Calculated properties

compound  space group  system  method  remark  result
one adsorbed W atom on the bare (110) surface of NiAl  -  -  r2SCAN+rVV10  -  nearest-neighbor Ni distance at the lowest-energy site 2.27 Å; adatom z coordinate at its ground-state site, with the clean surface's topmost atom at z = 0 1.40 Å; Bader charge at the most stable site -0.73 e; Hirshfeld spin moment (absolute value) of the adsorbed atom at its global-minimum adsorption site 0.40 μ_B
the second transition state in the aqueous cleavage of the Sc-O bond of ScCl2(H2O)-OSc(OH)2(H2O) (a cluster model of Sc2O3) by HF  -  3 further explicit waters, etchant at 1 mol/L, a path on which the metal first binds the new group; at this point: Sc-O breaks  B3LYP-D4/C-PCM  -  Sc(central)–O(leaving) bond length 3.128 Å; modulus of the imaginary frequency ω_i 76 cm-1
clean GaAs(110)  -  reaction AsH3(g) → AsH2* + H* (dissociative adsorption; AsH2 goes to the Ga atom and H to the As atom) at two top atoms that face each other across a trough (bare Ga and bare As), 1.35 nm² cell  RPBE//r2SCAN+rVV10  r2SCAN+rVV10 missed its lab check on barriers  activation barrier from the adsorbed state 0.47 eV; saddle-point energy relative to the separated reactants 0.44 eV; activation energy for the back reaction 0.27 eV
aluminum arsenide AlAs  F4̄3m  As on Al's site at the As core of the 30° Shockley partial, Burgers vector 1/6⟨112⟩, line along ⟨110⟩, glide plane (111), core structure: glide set, with its core atoms paired along the line, one defect per 16.1 Å of line  r2SCAN  this method missed its lab check in Si  E_b to the dislocation (E_b > 0 attractive), E_F at midgap, q_core = 0, q_bulk = +1 0.82 eV; binding energy to the dislocation in charge state +1 (positive = attractive) 0.08 eV; binding energy to the dislocation in charge state 0 (positive = attractive) 0.78 eV
aqueous oxidation of the Si-Sb bond of SiH2(OH)-SbH2 (a cluster model of antimony-doped silicon) by H2O2 with HF  -  3 further explicit waters, etchant at 1 mol/L, its parts already together, a second alternative to the lowest path found, multistep oxidation  LC-ωPBE-D3(BJ)/SMD//B3LYP-D4  this method missed its lab check  effective activation Gibbs energy at 25 °C (maximum rise above the lowest preceding minimum, reactants included) 120.4 kJ mol⁻¹
thermal atomic layer deposition of CoAl on the Al/Co-terminated CoAl(110) surface using cobalt acetylacetonate (Co(acac)3) followed by Al(CH₃)₃ and then H₂  -  doses: 10 Pa for 2 s then 100 Pa for 10 s then 100 Pa for 10 s, with 5 s purges, acac: acetylacetonate  a mean-field microkinetic model on r2SCAN+rVV10//rev-vdW-DF2 (worse than guessing on published processes)  this model missed its lab check; the model has no sink for the precursor's carbon, so any that stays limits growth; the slab's lower magnetic state isn't used; no growth of CoAl; that may be false, as this functional puts deposition too far uphill; not yet steady  net Al GPC at 300 °C 0.15 atoms/nm²
reduced-density amorphous InGaZnO₄ (ρ = 5.53 g cm⁻³)  -  O atom (of those within 4 Å) whose 1s level changes most at an O vacancy (charge +2)  HSE06 ΔSCF on r2SCAN geometries  not checked against measurements; a learned potential made the glass; without the cell's charged background, about 0.2 eV higher per unit of positive charge; some sites include a lasting rearrangement of the glass  mean O 1s binding energy of 33 sites minus that of all O atoms in the defect-free film 0.47 eV; O 1s core-level binding energy shift relative to the O average in the defect-free film (minimum over 33 sites) -0.94 eV; O 1s BE shift vs. the defect-free film's O mean (highest of 33 sites) 1.58 eV; O 1s XPS binding energy shift from the oxygen average of the defect-free film, mean of the 3 sites coordinated to 1 Ga and 3 Zn 0.78 eV
antiferrodistortive SrTiO₃  -  Au_Ti, charge -2, spin 1/2, about C1 symmetry, nucleus: Ti with 6 O at 1.82 to 2.07 Å, 3.9 Å from the atom with the most spin  HSE06  not checked against measurements; this charge is never the stable one; some of the distortion may be the host's own  C_Q(⁴⁷Ti) -23.2 MHz; nuclear quadrupole coupling asymmetry η 0.59
reaction H2* → 2 H* on Si-terminated tetragonal WSi2(112) precovered with 14.5 Si per nm²  -  slab area 1.24 × 10⁻¹⁴ cm² per cell  harmonic transition-state theory on RPBE//rev-vdW-DF2  the surface itself rearranges; the layer rearranges into a lower form than its reference; an adsorbed state may be short-lived; the search may have missed a lower arrangement of the layer  lg(k_fwd/s⁻¹) at 200 °C 3.1; lg(k_fwd/s⁻¹) at 300 °C 4.1; lg(k_fwd/s⁻¹) at 400 °C 4.8
beta-Si₃N₄  P6₃/m  Ag_Si, charge -1, spin 1, about Cs symmetry, nucleus: Si with 4 N at 1.64 to 1.75 Å, 3.0 Å from the atom with the most spin, mean of 2 alike  HSE06  the isotropic part lacks core polarization  Si-29 contact hyperfine constant 3.66 MHz; A_dip(²⁹Si) (A∥ = A_iso + 2A_dip) -0.34 MHz
otherwise clean Si(001)-2×1 with rebonded SB steps  -  reaction Cl* + H* → HCl(g) (recombinative desorption) at the two atoms of the upper terrace's last dimer (Si-Cl and Ge-H), 4.73 nm² cell  r2SCAN+rVV10  this method missed its lab check on barriers; a bare dimer is flat rather than buckled in some state; a structure isn't fully relaxed; no saddle was found; other bonds change too; the steps were kept buckled, though a level form with spins is lower in some methods  activation energy 2.39 eV
oxygen vacancy near the a-ZrO₂/a-SiO₂ interface  -  site in the amorphous SiO₂ film, 5.6 Å off interface 2, CN = 2 (Si)  TASK  one site in one model; a metastable level in HSE06; includes a wider rearrangement of the stack; not converged with the cell's size; the same calculation in HSE06 missed its lab check  ε(+2/+1) − E_VBM, a-ZrO₂ 2.59 eV
atomic F adsorbed on Ru/Si-terminated CsCl-type RuSi(110) precovered with 4.1 F per nm²  -  slab area 0.97 × 10⁻¹⁴ cm² per cell  rev-vdW-DF2  -  shortest F–Si bond length between adsorbate and surface 1.63 Å
Si–N bond hydrolysis of the Si₃N₄ cluster model Si(OH)₃–N(SiH₃)₂ in water, assisted by CH₃COOH  -  with 3 extra explicit water molecules and 1 M etchant, via an associative route  PBE0-D3(BJ)/SMD//B3LYP-D4  this method missed its lab check; ωB97M-V's Si-N barriers are far below those from measured etch rates  effective activation Gibbs energy at 25 °C (maximum rise above the lowest preceding minimum, reactants included) 78.8 kJ mol⁻¹; log₁₀(k_TST/s⁻¹) per bond (25 °C, [etchant] = 1 M) -1.0
acetylacetone (enol) adsorbed on bare 4H-SiC(11-20)  -  molecularly adsorbed at 0.93 per nm²  RPBE-D3//r2SCAN+rVV10  the same calculation in r2SCAN+rVV10 missed its lab check; at best metastable, as a reacted form is lower in r2SCAN+rVV10  adsorption energy E_ads (negative = exothermic) -3.14 eV
diamond (C)  -  O_C–Mg_C pair, charge +1, spin 3/2, about Cs symmetry, nucleus: Mg with 1 O at 1.72 Å and 10 C at 1.87 to 2.58 Å, part of the defect, 2.35 Å from the atom with the most spin  HSE06  the ground state is unsure; the isotropic part lacks core polarization  A_iso(²⁵Mg) 7.13 MHz; b(²⁵Mg) = (A∥ − a)/2 1.61 MHz